Computed values

| compound | space group | method | result |
|---|---|---|---|
| tetragonal intermetallic ZrTa2Tc3 | P4/mmm, #123 | r2SCAN | density of states at the Fermi level with spin-orbit coupling 0.48 per eV per atom |
| tetragonal intermetallic Mn3Pd4Sn | I4/mmm, #139 | r2SCAN | density of states at the Fermi level with spin-orbit coupling 0.32 per eV per atom |
| monoclinic NiCrTe2 (nickel chromium telluride) | P21/c, #14 | r2SCAN+rVV10 | density of states at the Fermi level with spin-orbit coupling 0.30 per eV per atom |
| tetragonal intermetallic NiPt4Cu3 | I4/mmm, #139 | r2SCAN | density of states at the Fermi level with spin-orbit coupling 0.71 per eV per atom; cohesive energy with SOC 4.74 eV per atom |
| La2Pd2Pt4Si | I4/mmm | r2SCAN | density of states at the Fermi level with spin-orbit coupling 0.46 per eV per atom |
| orthorhombic Sn3SbSe2 | Pnma, #62 | r2SCAN+rVV10 | density of states at the Fermi level with spin-orbit coupling 0.34 per eV per atom |
| Hf5P2Te4 | R-3m | r2SCAN+rVV10 | density of states at the Fermi level with spin-orbit coupling 0.25 per eV per atom |
| cubic Cu6BeSnS8 (copper beryllium tin sulfide) | F-43m, #216 | r2SCAN | density of states at the Fermi level with spin-orbit coupling 0.67 per eV per atom |
| rhombohedral SbAs3 | R3m, #160 | r2SCAN+rVV10 | density of states at the Fermi level with spin-orbit coupling 0.09 per eV per atom |
| tetragonal intermetallic Ti2AuAl2 | P4/mbm, #127 | r2SCAN | density of states at the Fermi level with spin-orbit coupling 0.34 per eV per atom |
| La13Au2 | P-1 | r2SCAN | density of states at the Fermi level with spin-orbit coupling 1.21 per eV per atom |
| hexagonal intermetallic Ca2Mg12Au7 | P-6, #174 | r2SCAN | density of states at the Fermi level with spin-orbit coupling 0.40 per eV per atom |
| hexagonal intermetallic La3Ir2PdSn3 | P-62m, #189 | r2SCAN | density of states at the Fermi level with spin-orbit coupling 0.42 per eV per atom |
| tetragonal intermetallic Sc4WRu5 | P4/mmm, #123 | r2SCAN | density of states at the Fermi level with spin-orbit coupling 0.49 per eV per atom; cohesive energy with SOC 5.90 eV per atom |
| tetragonal La2Pd4Ge3Bi | P-4m2, #115 | r2SCAN | density of states at the Fermi level with spin-orbit coupling 0.57 per eV per atom |
| cubic intermetallic BaSrBi | F-43m, #216 | r2SCAN+rVV10 | density of states at the Fermi level with spin-orbit coupling 0.55 per eV per atom |
| tetragonal intermetallic Mn6RuPt | P4/mmm, #123 | r2SCAN | density of states at the Fermi level with spin-orbit coupling 0.41 per eV per atom; cohesive energy with SOC 4.13 eV per atom |
| MgPtZn2 | I4/mmm | r2SCAN | density of states at the Fermi level with spin-orbit coupling 0.21 per eV per atom; cohesive energy with SOC 2.98 eV per atom |
| tetragonal LaRhPtSb2 (lanthanum rhodium platinum antimonide) | P4/nmm, #129 | r2SCAN | density of states at the Fermi level with spin-orbit coupling 0.42 per eV per atom |
| Hf2Zr3TiN6 | C2/m | r2SCAN | density of states at the Fermi level with spin-orbit coupling 0.34 per eV per atom; cohesive energy with SOC 7.09 eV per atom |
| tetragonal LaPtBN | P4/nmm, #129 | r2SCAN | density of states at the Fermi level with spin-orbit coupling 0.29 per eV per atom; cohesive energy with SOC 6.24 eV per atom |
| tetragonal intermetallic Pd2PtAg9 | P4/mmm, #123 | r2SCAN | density of states at the Fermi level with spin-orbit coupling 0.30 per eV per atom |
| tetragonal intermetallic Pd2AuAl3 | P4/mmm, #123 | r2SCAN | density of states at the Fermi level with spin-orbit coupling 0.25 per eV per atom |
| hexagonal Ca2Zn2I (calcium zinc iodide) | P63/mmc, #194 | r2SCAN+rVV10 | density of states at the Fermi level with spin-orbit coupling 0.45 per eV per atom |